DFT results

amorphous InGaZnO<sub>4</sub> cooled from the melt at 270 K/ps, In atom (bonded to 5 O; 3.94 Å from the defect) at an O vacancy holding two H (charge 0; as two H on metals; the missing O was bonded to 2 In and 2 Zn; nearest metals Zn at 1.8 Å, Zn at 2.0 Å, In at 2.2 Å, Ga at 3.4 Å and Ga at 3.5 Å) by DFT-r2SCAN (remark: such values missed their lab check, which had only other elements; a learned potential made the glass; includes a lasting rearrangement of the glass) => C_Q(¹¹⁵In) 336 MHz, η (EFG) 0.35